Calculated properties

hydrogen diffusion toward the stepped Rh(211) surface from below, most weakly bound H of a 15.5 atoms/nm² adlayer (11 per cell), others left on the surface, from its most stable site ≤2.15 Å deep to the most stable surface site, no tunneling by r²SCAN+rVV10 + harmonic transition-state theory on rescaled rev-vdW-DF2 geometries and vibrations (remark: not checked against measurements; the slab may have a lower magnetic state) -> log10 of the rate coefficient in 1/s at 200 °C 10.6, log10 of the rate coefficient in 1/s at 300 °C 11.0, log10 of the rate coefficient in 1/s at 400 °C 11.3
gaseous AlCl2(dmp), name: dichloro(3-dimethylaminopropyl)aluminium by G0W0@ωB97X-D3(BJ)//ωB97X-D3(BJ) (remark: not checked against measurements) -> electron binding energy of occupied level 14, numbered downward from the highest with degenerate levels taken together 15.8 eV, electron binding energy of occupied level 15, numbered downward from the highest with degenerate levels taken together 16.6 eV, electron binding energy of occupied level 16, numbered downward from the highest with degenerate levels taken together 17.4 eV, electron binding energy of occupied level 17, numbered downward from the highest with degenerate levels taken together 17.8 eV, electron binding energy of occupied level 18, numbered downward from the highest with degenerate levels taken together 19.4 eV, electron binding energy of occupied level 19, numbered downward from the highest with degenerate levels taken together 21.2 eV
bare Mo(110), band of the Si-C stretch of CH3 bonded to Si (one mode per cell) at the reacting site after the step SiMe3(NMe2) → SiMe3* + NMe2*, 1.1 nm² cell by r²SCAN+rVV10 (remark: not checked against measurements; the product may have lower forms) -> infrared intensity per cell for polarization perpendicular to the surface 2.3 km/mol
single adatom of Ag at a step of type A (square microfacet) on Ni(111) by r²SCAN+rVV10 (remark: this method missed its lab check on metal adatoms) -> step-foot adsorption energy, E_ads = E(slab+atom) − E(slab) − E(atom) -3.389 eV
SiGe (F-43m) with 6.25% of the Si atoms replaced by Zn (1.5×10²¹ cm⁻³), ordered alloy, neutral dopants in a periodic supercell, undoped r2SCAN lattice parameters, without SOC by DFT-r2SCAN (remark: the same calculation in HSE06 missed its lab check) -> theoretical doping-induced band gap change between the host-like band edges -0.227 eV
clean GaSb(110), etch step *SbH2 + *SbH → *Sb + SbH3(g) (SbH3 forming from SbH2 and a neighbouring SbH; once the site has reacted with 3 HCl), lateral cell size: 1.58 nm² by HSE06-D3(BJ)//r²SCAN+rVV10 (remark: not checked against measurements; the initial surface may have a lower form; the path doesn't form the gaseous product) -> activation energy barrier 1.64 eV
Ta5N6 in P63/mcm by DFT-r2SCAN -> mean Bader charge on tantalum 1.99 e, mean Bader charge on nitrogen -1.66 e
beta-Si₃N₄ in P6₃/m, no. 176, Cd(Si), charge -1, spin 1/2, about Cs symmetry, nucleus: N with 3 Si at 1.74 to 1.77 Å, 2.87 Å from the atom with the most spin, mean of 2 alike by PBEsol on HSE06 geometries -> ¹⁴N Fermi contact hyperfine constant 3.08 MHz, axial part b of the ¹⁴N hyperfine interaction (A∥ = a_iso + 2b) 4.34 MHz, quadrupolar coupling constant CQ for nitrogen-14 -1.45 MHz, integrated spin magnetization in the atom's Voronoi volume 0.081 electrons
β-ZrF4(100) with one added ZrF4 unit, ligand transfer F* + CCl4 → Cl* + CFCl3, which hands Cl to the added Zr atom (originally bonded to 6 F), 1.54 nm² cell by HSE06-D3(BJ)//r²SCAN+rVV10 (remark: r2SCAN+rVV10 missed its lab check on barriers; the saddle may be that of another motion) -> forward activation barrier starting from the adsorbed reactant 0.65 eV, energy of the TS referenced to the separated reactants 0.26 eV, reverse activation energy from the adsorbed products 0.47 eV, overall barrier including desorption (largest rise from any state to a later one) 0.65 eV
TiN(111), with a full layer of NH in the places of the next N, C atom (in CH3O3S, which has no bond to the surface; bonded to 3 H and S) of reacted MeSO3H (split into CH3O3S (with no bond to the surface) and H (on N)), coverage 1.08 per nm² by r²SCAN on r²SCAN+rVV10 geometries (remark: an idealized termination; other products may be lower; the hole is probably overscreened in this small cell; a charge-transfer final state, so the main line may lie higher) -> C Bader charge (core-hole state, incl. hole charge) -1.27 e, number of electrons gained by the adsorbate on core-hole formation from Bader analysis, which overestimates the charge transfer 0.48
anatase TiO₂ (I41/amd) with Ta at 6.25% of the Ti positions and a dopant density of 1.8 × 10²¹ /cm³, periodic charge-neutral doping, pristine r2SCAN lattice constants, SOC not included by HSE06 on r²SCAN geometries (remark: this method missed its lab check) -> theoretical band gap change of the undoped host at the same electron concentration in a jellium background -0.060 eV, optical effective mass of the undoped host with the same number of electrons added in a jellium background 0.952 m_e, intraband plasma frequency of the pure host at equal electron doping with a homogeneous neutralizing background 1.63 eV
OH-terminated anatase TiO₂(001) (4.7 terminal OH nm⁻²), C atom (bonded to 3 H and O; one of 4 alike) of intact adsorbed Hf(OMe)4, at a coverage of 0.78/nm² by r²SCAN on r²SCAN+rVV10 geometries (remark: the real surface's full reconstruction is left out) -> net Bader charge of the carbon atom in the ground state 0.41 e, C Bader charge (core-hole state, incl. hole charge) -0.60 e, number of electrons gained by the adsorbate on core-hole formation from Bader analysis, which overestimates the charge transfer 0.20, range (max − min) of C 1s shifts over like atoms in the initial-state approximation 0.19 eV
ceria (CeO₂) in Fm3̄m, no. 225, Cd(Ce) by DFT-HSE06 (remark: this charge state isn't settled) -> nearest-neighbour Cd–O distance, charge state 0 2.16 Å, off-center displacement of Cd (charge state 0) 0.38 Å, nearest-neighbour Cd–O distance, charge state -2 2.46 Å, off-center displacement of Cd (charge state -2) 0.00 Å
step CH₃CH(CH₃)OH* → CH₃C(CH₃)OH* + H* on TMM-precovered Ru(0001) (2.9 TMM/nm²), 1.02 nm² cell, tmm: trimethylenemethane by optB88-vdW//rev-vdW-DF2 (remark: the same calculation in rev-vdW-DF2 missed its lab check on clean surfaces' barriers; it binds differently on the clean surface) -> ΔETS relative to the clean surface (gas-phase reference for both) 1.15 eV
AlTi₂N in P6₃/mmc, no. 194, Bᵢ, lowest-energy site, B coordinated by 3 Al and 6 Ti, referenced to α-rhombohedral B by DFT-r2SCAN (remark: not checked against measurements) -> solution energy E_sol excluding zero-point energy 0.81 eV
HfO₂ (amorphous, bare surface), C atom (in C2H5S; bonded to 3 H and C) of reacted EtSH (split into C2H5S (on Hf) and H (on O)), at a coverage of 0.84/nm² by r²SCAN ΔSCF on r²SCAN+rVV10 geometries (remark: not checked against measurements; one small patch, and a learned potential made the glass; other products may be lower) -> C 1s ΔBE vs. C bonded to 3 H and C in EtSH gas -1.17 eV, initial-state part of the C 1s shift (relative to C bonded to 3 H and C in gaseous EtSH) -0.12 eV, final-state (screening) part of the C 1s shift (relative to C bonded to 3 H and C in gaseous EtSH) -1.05 eV
interstitial H near the SiO₂/Si₀.₇₅Ge₀.₂₅(001) interface, with the Si₀.₇₅Ge₀.₂₅ strained to Si, z = 0.9 Å into a-SiO₂ (z = 0 at interface 2), nearest bonded atoms 1 O at q = +1 and 1 Si at q = -1 by TASK (remark: one site in one model; its rebonding leaves an atom further out short of a bond; a lower state of another sort isn't counted; the same calculation in HSE06 missed its lab check) -> Et − Ev (0/-1), Si₀.₇₅Ge₀.₂₅ 0.47 eV
adsorbate-free Si(001)-(2x1), band of the wag of GeH2 bonded to Ge (one mode per cell) at the reacting site after the step Ge2H6(g) → Ge2H5* + H* (at neighbouring atoms of two dimers in one row (bare Si and bare Ge)), slab model with a cell area of 2.4 nm² by r²SCAN+rVV10 (remark: the product may have lower forms) -> participation of the named motion in the band 80 %
monoclinic ZrO₂ in P2₁/c, no. 14, (N(O) + N(O)) complex, ground-state configuration in each charge state by DFT-r2SCAN (remark: the supercell may bias an open shell's anisotropy; not checked against measurements) -> linear strain dependence of the formation energy under in-plane biaxial tension on (001), defect charge +3, Fermi level pinned at the valence band edge -7 meV/%, rate of change of formation energy with axial tensile strain, stress applied along [100] only, charge +3, electron chemical potential at the valence band maximum 38 meV/%
4H-SiC, S(Si), 4H polytype, charge 0, Cs symmetry, local vibrational mode: the 3rd highest of 4 found about its light atoms, mostly of atoms other than the defect's S, in a phonon gap by PBEsol at r²SCAN's lattice (remark: its lab check passed, but had no case like this) -> harmonic vibrational frequency 693 cm^-1
Ga₂O₃ with an amorphous structure, one Kr atom, at one cell's bottleneck, in a ring of 6 Ga and 6 O atoms, centred 1.16 Å from the nearest atom of the undisturbed glass, closest contact Kr to O 2.64 Å, at the transition state by r²SCAN+rVV10 (remark: a learned potential made the glass; bonds of the glass change; a lower path may be missing) -> Kr Bader charge 0.01 e, max. atomic displ. (host atoms) 1.96 Å, strain energy E_strain of the host glass 4.18 eV, residual strain energy after gas removal 0.17 eV
wet-etch step in which aqueous HF₂⁻ breaks the Ti-O bond of the TiO₂ cluster model Ti(OH)₃-OTi(OH)₃, microsolvated with 1 extra explicit H₂O, c(etchant) = 1 mol L⁻¹, new group adds to the metal first by ωB97M-V/C-PCM//B3LYP-D4 (remark: this method missed its lab check; the change with temperature is unreliable; the metal has fewer neighbors than in many solids, so may react far more easily than its film; the metal may hold too few waters; with so few waters the barrier may be far off; ωB97M-V's barriers on metals are below measured ones; forms with a further bridge, which can be much lower, were left out) -> lg(k/s⁻¹) per bond from Eyring theory at 80 °C and c(etchant) = 1 mol/L 4.5
amorphous mixed oxide of indium, gallium and zinc in the atomic proportions 1:1:2, O atom (of those within 4 Å) whose 1s level changes most at an O vacancy holding one H (charge +1) by DFT-r2SCAN (remark: such values missed their lab check; a learned potential made the glass; some sites include a lasting rearrangement of the glass) -> mean absolute nuclear quadrupole coupling constant C_Q of oxygen-17 across 24 sites 3.62 MHz, lowest absolute value of C_Q(¹⁷O) across 24 sites 1.75 MHz, highest absolute value of C_Q(¹⁷O) across 24 sites 5.98 MHz, spread (1 s.d.) in the absolute value of the nuclear quadrupole coupling constant C_Q of ¹⁷O among 24 sites 1.33 MHz, 3-site mean of the magnitude of C_Q = eQV_zz/h for O-17 bound to 1 Ga and 2 Zn 4.57 MHz, 3-site mean of the magnitude of C_Q = eQV_zz/h for O-17 bound to 1 Ga and 3 Zn 3.07 MHz
wurtzite GaN in P63mc, Fe on Ga's site next to interstitial Be, charge +2, spin 5/2, about Cs symmetry, nucleus: Ga with 4 N at 1.93 to 1.95 Å, 3.21 Å from the atom with the most spin, mean of 2 alike by r²SCAN on HSE06 geometries -> e²qQ/h for ⁶⁹Ga -6.51 MHz, integrated spin magnetization in the atom's Voronoi volume 0.012 electrons
H-decorated V_N near the interface between SiO₂ and the polar GaN surfaces, 3.9 Å inside GaN from interface 1, SiO₂/GaN on the (0001) Ga face by DFT-HSE06 (remark: one site in one model; the passivant doesn't stay bonded at the defect; not checked against measurements) -> dissociation energy for release of a free H atom, defect charge q = +2 in both initial and final states 3.31 eV, H BE w.r.t. isolated atom (Fermi level at GaN VB maximum, positive = bound) 2.75 eV, energy cost of removing the bound H as a free atom with EF at mid-gap of GaN 2.18 eV
Cl replacing Si at the CoSi₂(111)/graphene-bilayer coincidence interface (Si-terminated CoSi₂), solute at the most compressed Si position (substitutional), 1.10 nm² per solute, 3:7 matched surface cells, 10.9° in-plane twist, 0.1% and 0.1% strain on graphene by r²SCAN+rVV10 (remark: not checked against measurements; an idealized interface, with no sites tried inside the graphene) -> segregation energy relative to a substitutional site in bulk CoSi₂ (negative = favorable segregation) -0.25 eV
a-In-Zn-O (cation ratio In:Zn = 5:1), O atom (of a hydroxyl; neighbours Zn at 1.98 Å (which has 4 O), Zn at 2.12 Å (5 O), In at 2.21 Å (6 O); H at 1.026 Å; 1.03 Å from the defect) at interstitial H (charge +1; as a hydroxyl; nearest metals Zn at 2.5 Å, Zn at 2.5 Å, In at 2.7 Å, In at 2.7 Å and In at 2.8 Å), 1 eV broadening applied, energy calibrant: measured ZnO peak by r²SCAN with a full core hole (remark: such values missed their lab check; a learned potential made the glass) -> O K-edge absorption threshold (taken at a cross-section of 0.25 Mb) 533.39 eV, O K-edge XAS intensity-weighted average energy (IWAE, 528–548 eV) 539.56 eV, O K-edge NEXAFS peak position (1st of 2) 536.7 eV, O K-edge absorption peak energy (2nd of 2 peaks) 540.3 eV
LaF₃ surface with (0001) orientation, ligand transfer F* + SiI4 → I* + SiFI3, which hands I to a top La atom (originally bonded to 9 F), in-plane supercell area: 1.33 nm2 by ωB97M-V//r²SCAN+rVV10 (remark: r2SCAN+rVV10 missed its lab check on barriers; other bonds change too) -> forward activation barrier starting from the adsorbed reactant 0.43 eV, energy of the TS referenced to the separated reactants -0.41 eV, reverse activation energy from the adsorbed products 1.30 eV, overall barrier including desorption (largest rise from any state to a later one) 0.91 eV
GaAs, Taᵢ, q = +1, S = 1, approx. C3v by DD-PBE0 on HSE06 geometries -> total spin-up minus spin-down population of the As atoms 0.56 electrons, total spin-up minus spin-down population of the Ga atoms 0.29 electrons, total spin-up minus spin-down population of the Ta atoms 1.16 electrons
gas-phase reaction between WOCl₄ and H₂S yielding the addition product W(OH)(SH)Cl₄ by PW6B95-D3(BJ)//ωB97X-D3(BJ) (remark: not checked against measurements) -> enthalpy change from reactants to products at 298 K 42.2 kJ mol⁻¹
ZnO, (In(Zn) + Vac(Zn)) complex, total magnetization (μB): 2 for q = +1, 1 for q = 0 by HISS (remark: this method missed its lab check) -> (0/+1) CTL above the VBM 0.97 eV, (0/+1) CTL below the CBM 2.49 eV
ordered Hf₀.₅Zr₀.₅O₂ in Pc, no. 7, (F(O) + La(Hf)) complex, polar orthorhombic phase, Hf and Zr in alternate (001) planes, charge +1, spin 1/2, on the O site with 1 Hf and 2 Zr at a mean 2.11 Å, about C1 symmetry, nucleus: Zr with 7 O at 2.02 to 2.29 Å, 4.02 Å from the atom with the most spin by DD-PBE0 on HSE06 geometries (remark: a lower, rearranged state exists; the isotropic part is numerically unsure by about 3 MHz; the isotropic part lacks core polarization) -> isotropic component of the ⁹¹Zr hyperfine tensor -14.1 MHz